interfacial Mn replacing Ni in the CSL-matched interface of NiAl(110) with a two-layer graphene stack (lowest-energy configuration, one solute atom per 1.04 nm² of interface, 9:20 surface-cell coincidence, in-plane rotation of 30°, in-plane strains of 0.8% and -1.2% in the graphene) was studied in r²SCAN+rVV10 (remark: an idealized interface, with no sites tried inside the graphene), where its distance from the Mn solute to the nearest Al atom equals 2.62 angstrom, its distance from the Mn solute to the nearest Ni atom equals 2.81 angstrom, its distance from the Mn solute to the nearest C atom equals 3.58 angstrom, its net atomic charge of the Mn solute (Bader) equals -0.01 e, its μ_Hirshfeld(Mn solute) equals 3.95 μ_B and its Mn solute Voronoi volume equals 17.7 Å^3.